DFT results

Within DFT-PBEsol, NbCrCN(11-20) surface (space group R3m) (thickness t = 4.6 Å) is found to have an average nearest-neighbour interatomic distance of 1.938 Å, a vertical distance between the film's topmost and bottommost nuclei of 3.144 Å and a minimum distance between any two atoms of 1.880 Å.
Within DFT-HSE06, the (010) surface of ZnBi2F8 (space group C2/m) (3.7 Å film) is found to have an average nearest-neighbour interatomic distance of 2.061 Å, a vertical distance between the film's topmost and bottommost nuclei of 2.675 Å and a minimum distance between any two atoms of 1.946 Å.
Within DFT-r2SCAN, AuSbS₂(100) surface (space group P-1) (thickness t = 10.7 Å) is found to have an average nearest-neighbour interatomic distance of 2.334 Å, a vertical distance between the film's topmost and bottommost nuclei of 10.37 Å and a minimum distance between any two atoms of 2.283 Å.
Within DFT-r2SCAN, InPt₂Y₂(100) surface (space group P4/mbm) (thickness t = 7.7 Å) is found to have an average nearest-neighbour interatomic distance of 2.849 Å, a vertical distance between the film's topmost and bottommost nuclei of 6.181 Å and a minimum distance between any two atoms of 2.807 Å.
Within DFT-r2SCAN, GaIn₂P₂Sb(100) surface (space group I-4m2) (thickness t = 8.4 Å) is found to have an average nearest-neighbour interatomic distance of 2.502 Å, a vertical distance between the film's topmost and bottommost nuclei of 7.049 Å and a minimum distance between any two atoms of 2.339 Å.
GaIrFeTi(110) surface (space group F-43m) (thickness t = 4.2 Å) was studied in DFT-r2SCAN (remark: doubtful), where its average nearest-neighbour interatomic distance equals 2.479 Å, its vertical distance between the film's topmost and bottommost nuclei equals 2.582 Å and its minimum distance between any two atoms equals 2.464 Å.
Within DFT-PBEsol, a (100) film of Fe2Pt2Ni5 (about 12 Å thick (on the ordered crystal's own axes), with Mn for the outermost Ni) is found to have an average nearest-neighbour interatomic distance of 2.475 Å, a geometric thickness (center to center of the outermost atoms) of 10.52 Å and a nearest-neighbour separation between a substitutional atom and the host film of 2.482 Å.
Within DFT-r2SCAN, Au₃Pd₃Mg(10-11) surface (space group P6₃/m) (thickness t = 7.6 Å) is found to have an average nearest-neighbour interatomic distance of 2.692 Å, a vertical distance between the film's topmost and bottommost nuclei of 6.884 Å and a minimum distance between any two atoms of 2.603 Å.